Within r²SCAN, CsRbNa2Zr2O6 (space group Amm2, #38) is found to have an ω_max(Γ) of the simulation cell of 717.0 cm^-1.

Within B1WC, TiRhAs (space group F-43m, #216) (uniaxial strain ∥ [111]: -1%) is found to have a computed minimum vertical band gap of 2.609 eV.

Be3HgTe4 (space group P-43m, #215) ((110) plane strained biaxially by +3%) was studied in LDA, where its V/N equals 25.2 Å³/atom.

CrPt2Pd (space group P4/mmm, #123) was studied in HSE12, where its computed band-gap energy equals 0.00 eV.